C9H10NO12Pr [P-1] by r2SCAN+rVV10 -> hole mass m_h at 7° off the b-axis 4.7 m₀, m* of holes at 12° from the a-axis 38 m₀
CdS2O4As2F12 [Fdd2, No. 43] by r2SCAN -> mean net atomic charge of Cd from Bader analysis 1.61 e, mean net atomic charge of As from Bader analysis 3.27 e, mean net atomic charge of S from Bader analysis 2.56 e, mean net atomic charge of O from Bader analysis -1.25 e, mean net atomic charge of F from Bader analysis -0.69 e